First-principles data

crystal; system; functional; remark; result
gas-phase dissociative ionization e⁻ + TiCpCl → TiCl + Cp⁺ + 2 e⁻; -; PBE0-D3(BJ)//ωB97X-D3(BJ); not checked against measurements; thermochemical reaction threshold ΔE(0 K) 12.77 eV
non-crystalline In-Zn oxide of metal composition In:Zn = 1:1; "O atom (bonded to 2 In and 2 Zn; 3.37 Å from the defect) at interstitial H (charge -1; as a hydroxyl; nearest metals Zn at 2.4 Å, Zn at 2.4 Å, Zn at 2.5 Å, In at 2.7 Å and In at 3.0 Å)"; HSE06 on r²SCAN geometries; "such values missed their lab check; a learned potential made the glass; it may ionize in a larger cell; metals trap two of the electrons, and in HSE06 such forms are almost never as stable as charge +1"; C_Q(¹⁷O) 2.55 MHz
amorphous InGaZnO4 with a low mass density of 5.53 g cm⁻³; "Zn atom (bonded to 4 O; 2.49 Å from the defect) at an O vacancy holding two H (charge +2; as one H on metal and a hydroxyl; the missing O was bonded to 1 Ga and 2 Zn; nearest metals Ga at 2.1 Å, Zn at 2.2 Å, Zn at 2.5 Å, Zn at 3.3 Å and Ga at 3.9 Å)"; HSE06 on r²SCAN geometries; "such values missed their lab check; a learned potential made the glass"; zinc-67 quadrupolar coupling C_Q -27.1 MHz
gas-phase dissociation Ni(CO)2(py) → Ni(CO)(py) + CO; py: pyridine; r²SCAN-D4//ωB97X-D3(BJ); not checked against measurements; bond dissociation energy D_0 1.57 eV
CH3CCHCCH2 adsorbed on Al/Rh-terminated RhAl(110); -; rev-vdW-DF2; -; "closest C(ads)–Rh(surf) contact 2.22 angstrom; closest C(ads)–Al(surf) contact 1.98 angstrom; closest H(ads)–Rh(surf) contact 2.01 angstrom; longest C-C bond length in the adsorbate 1.51 angstrom"
wurtzite Al0.67Sc0.33N with B on 2.08% of the cation sites; stress-free, one quasi-random Al31Sc16BN48 cell; r²SCAN+rVV10; not checked against measurements; "a-axis lattice constant 3.262 angstrom; c lattice parameter 4.958 angstrom"
solid In(iPr-amd)3; molecular crystal, space group R3, 1 formula unit per primitive cell, an ordered model of a disordered crystal; rev-vdW-DF2; -; "average In–N bond length 2.275 angstrom; shortest intermolecular carbon–hydrogen contact distance 2.82 angstrom; min. intermol. H-H dist. 2.28 angstrom; min. intermol. C-C dist. 3.44 angstrom"
C54 TiSi2(001) / about 5 Å of melt-quenched TiN / C54 TiSi2(001) junction; mean of 3 small samples, listed from the bottom up, close-packed rows parallel, with a the shortest axis and c the longest; r2SCAN meta-GGA; "this method missed its lab check; a learned potential made the glass; the film has reacted with the leads; it has moments that may be an artifact"; rigid work of separation at the weakest rigid cut 3.43 J/m2
amorphous InGaZnO_x (In/Ga/Zn molar ratio 3/1/2); "In atom (bonded to 5 O; to 6 O without the defect; 2.48 Å from the defect) at an O vacancy (charge +2; the missing O was bonded to 3 In and 1 Zn; nearest metals In at 2.4 Å, In at 2.5 Å, In at 2.6 Å, Zn at 2.8 Å and In at 3.5 Å)"; r2SCAN meta-GGA; "such values missed their lab check, which had only other elements; a learned potential made the glass"; "¹¹⁵In quadrupolar coupling constant C_Q -132 MHz; electric field gradient asymmetry parameter 0.89"
amorphous InGaZnO_x (In/Ga/Zn molar ratio 4/2/3); "In atom (bonded to 4 O; 3.39 Å from the defect) at an O vacancy holding one H (charge +1; as H on metal; the missing O was bonded to 2 In and 2 Zn; nearest metals In at 2.0 Å, Zn at 2.2 Å, In at 2.3 Å, Zn at 2.6 Å and In at 3.4 Å)"; HSE06 on r²SCAN geometries; "such values missed their lab check, which had only other elements; a learned potential made the glass"; ¹¹⁵In quadrupolar coupling constant C_Q -363 MHz
amorphous In-Ga-Zn oxide (In:Ga:Zn = 2:1:3); "O atom (bonded to 2 In and 2 Zn; 2.80 Å from the defect) at interstitial H (charge -1; as H on metal; nearest metals Zn at 1.7 Å, In at 2.0 Å, Zn at 3.0 Å, In at 3.0 Å and Zn at 3.5 Å)"; HSE06 on r²SCAN geometries; "such values missed their lab check; a learned potential made the glass; usually not the lowest form at this charge"; C_Q(¹⁷O) 3.28 MHz
isolated neutral Ar–Pt atom pair; lowest-lying state found, measured from the free-atom dissociation limit; scalar-relativistic LDA; "not checked against measurements; lacks spin-orbit coupling, which matters here"; "interatomic potential at 1.6 Å 6.796 eV; interatomic potential at 1.8 Å 1.411 eV; interatomic potential at 2 Å -0.333 eV; interatomic potential at 2.2 Å -0.655 eV; interatomic potential at 2.4 Å -0.508 eV; interatomic potential at 2.6 Å -0.267 eV"
reaction of [Pb(H2O)6]²⁺ with C3H4N2 in water to give [Pb(C3H4N2)(H2O)3]²⁺ and 3 H2O; ligand, in any protonation state: imidazole; PBE0-D3(BJ)/SMD//B3LYP-D4 with no outer waters; "the same calculation in ωB97M-V/SMD missed its lab check; the method's mean absolute error on like measurements is 8.8 log units"; base-10 logarithm of the binding constant K at 25 °C 4.2
reaction POBr2(g) + e⁻ → POBr⁺(g) + Br⁻(g) + e⁻; -; CCSD(T)//ωB97X-D3(BJ); not checked against measurements; thermochemical reaction threshold ΔE(0 K) 8.39 eV
otherwise hydrogen-covered silicon (110) surface; "reaction C2H2(g) → C2H2* (addition to dangling bonds; one C atom bonds to each site) at two top atoms that surface each other across a trough (bare Ge and bare Ge), 1.25 nm² surface cell"; r²SCAN+rVV10; not checked against measurements; "reactant adsorption energy (negative if bound) -0.15 eV; reaction energy relative to the separated reactants -2.22 eV"
BCl(a) → B(a) + Cl(a) dissociation step on the Mo(110) facet; -; optB88-vdW//rev-vdW-DF2; the same calculation in rev-vdW-DF2 missed its lab check; Ea from the adsorbed reactant 0.42 eV